First-principles data

CoPtAl2 in P4/mmm | DFT-r2SCAN | E_f: -0.79 eV per atom
InGaBr4 in P2/c | r²SCAN+rVV10 | E_f: -0.90 eV per atom
Ni2Pt5B4 in C2/m | DFT-r2SCAN | E_f: -0.20 eV per atom
Na6PtF12 in P-1 | DFT-r2SCAN | E_f: -2.31 eV per atom
FePaOsO6 in C2/c | r²SCAN+U | E_f: -2.24 eV per atom
LiInUBr6 in P-31c | r²SCAN+U | E_f: -1.46 eV per atom
SrLaMnTiO6 in P2/c | r²SCAN+U | E_f: -3.23 eV per atom
BaSr in Cmmm | DFT-r2SCAN | E_f: -0.01 eV per atom
Nb4Au2CN in P-3m1 | DFT-r2SCAN | E_f: -0.58 eV per atom
C8H8CoN4O2S2 in P2_1/c | r²SCAN+rVV10 | E_f: -0.06 eV per atom
CaMg3Au in P2_1/m | DFT-r2SCAN | E_f: -0.37 eV per atom
KGe3As3 in Pnma | r²SCAN+rVV10 | E_f: -0.25 eV per atom
Ti2Cu2Al in P42/mnm | DFT-r2SCAN | E_f: -0.27 eV per atom
Zr3PdPtAuZn3 in P-6 | DFT-r2SCAN | E_f: -0.69 eV per atom
Rb4Ce3ScS8 in R-3m | r²SCAN+rVV10 | E_f: -2.08 eV per atom
Y2ScAu3 in P4/mmm | DFT-r2SCAN | E_f: -0.89 eV per atom
Ca2Zn3Ga in Cm | DFT-r2SCAN | E_f: -0.41 eV per atom
Cs2HgBr in Cmcm | r²SCAN+rVV10 | E_f: -1.10 eV per atom
Hf6Sn2As in P-62m | DFT-r2SCAN | E_f: -0.58 eV per atom
K2ClF6 in C2/m | DFT-r2SCAN | E_f: -1.69 eV per atom
Cs2AcIO6 in R-3m | DFT-r2SCAN | E_f: -1.76 eV per atom
Sc4Ru3Cu in P4/mmm | DFT-r2SCAN | E_f: -0.56 eV per atom
Tl2Sr2NpO6 in C2/m | DFT-r2SCAN | E_f: -2.48 eV per atom
CaAgCoCl5 in C2/c | r²SCAN+U+rVV10 | E_f: -1.50 eV per atom